Computed values

Task: estimate the PBE+D3(BJ) result for CuAu-ordered GaAlN2 (P-4m2).
Answer: transverse speed of sound in a polycrystal 4.871 km/s and elastic Debye temperature 723.6 K

Q: What does DFT-LDA give for Al3Cu (C2/m)?
A: The transverse speed of sound in a polycrystal is 3.123 km/s and the elastic Debye temperature is 429.7 K.

Task: estimate the GGA-PBEsol result for MgSe6Zn5 (Pmm2).
Answer: transverse speed of sound in a polycrystal 2.276 km/s and elastic Debye temperature 266.7 K

Q: What does GFN1-xTB (tight binding) give for ordered Ge0.125Si0.875 (Pm)?
A: The transverse speed of sound in a polycrystal is 4.150 km/s and the elastic Debye temperature is 488.8 K.

Q: What does PET-OMat-S (machine-learned potential) give for open-framework Si (Si24) (Cmcm)?
A: The transverse speed of sound in a polycrystal is 4.622 km/s and the elastic Debye temperature is 545.0 K.
Measurements on Si (Fd-3m) find a transverse speed of sound of 5.35 km/s (298 K, isotropic average from elastic moduli). Measurements on Si (cubic, Fd-3m) find a Debye temperature of 645 K (single crystal).

Q: What does GGA-PBEsol give for Al2Ga3InN6 (P31m)?
A: The transverse speed of sound in a polycrystal is 4.270 km/s and the elastic Debye temperature is 624.2 K.

Task: estimate the SevenNet-l3i5 (machine-learned potential) result for Cs4F2ICl (P4/mbm).
Answer: transverse speed of sound in a polycrystal 1.019 km/s and elastic Debye temperature 100.6 K

Task: estimate the DFT-LDA result for ordered Ga0.8Al0.2Sb (I-4m2).
Answer: transverse speed of sound in a polycrystal 2.503 km/s and elastic Debye temperature 272.6 K

Task: estimate the DFT-LDA result for B2NP (P-4m2).
Answer: transverse speed of sound in a polycrystal 8.248 km/s and elastic Debye temperature 1323 K

Q: What does PET-OMat-S (machine-learned potential) give for As2Cu3I2Ta (Cc)?
A: The transverse speed of sound in a polycrystal is 1.596 km/s and the elastic Debye temperature is 179.0 K.

Q: What does GGA-PBE give for TiTaAl2 (Pmmm)?
A: The transverse speed of sound in a polycrystal is 3.119 km/s and the elastic Debye temperature is 406.4 K.

Q: What does r2SCAN meta-GGA give for NaMgF3 (Cmcm) (started as Cmcm)?
A: The transverse speed of sound in a polycrystal is 3.480 km/s and the elastic Debye temperature is 520.1 K.